{"compound": "Ir1 P2 Pd6 Pt9", "space_group": "C2/m", "method": "r2SCAN meta-GGA", "lightness L*": 86, "smallest principal plasma frequency ħω_p [eV]": 2.33, "flat-surface solar absorptance [%]": 28, "−ε′/ε″ (633 nm)": 0.66, "reflectivity at 633 nm [%]": 71, "luminous transmittance in daylight (10 nm film) [%]": 19}
{"compound": "Nb1 Se2 Sn1", "space_group": "P-6m2", "method": "r2SCAN meta-GGA", "lightness L*": 70, "smallest principal plasma frequency ħω_p [eV]": 2.03, "−ε′/ε″ (633 nm)": 0.00}
{"compound": "Sc2PtAu", "space_group": "P4/mmm", "method": "r2SCAN meta-GGA", "lightness L*": 71, "red–green coordinate a*": 11, "smallest principal plasma frequency ħω_p [eV]": 6.35, "−ε′/ε″ (633 nm)": 0.92, "reflectivity at 633 nm [%]": 59, "reflectance contrast between polarisations at 633 nm [points]": 1}
{"compound": "Nb1 S2 Sn1", "space_group": "P63/mmc", "method": "r2SCAN meta-GGA", "lightness L*": 68, "smallest principal plasma frequency ħω_p [eV]": 2.15, "−ε′/ε″ (633 nm)": 0.00}
{"compound": "Ca1 In7 Sn1", "space_group": "Cm", "method": "r2SCAN meta-GGA", "lightness L*": 93, "red–green coordinate a*": 0.00, "b* value": 1, "smallest principal plasma frequency ħω_p [eV]": 5.14, "flat-surface solar absorptance [%]": 18, "−ε′/ε″ (633 nm)": 1.36}